Calculated properties

## monolayer Sb2Te3 on IrTe2
r²SCAN+rVV10 with HSE06 band edges results
remark: this method failed a lab check: a barrier's change between two contacts, against spectra
Schottky barrier height for electrons: 0.229 eV
Schottky barrier height for holes: 0.505 eV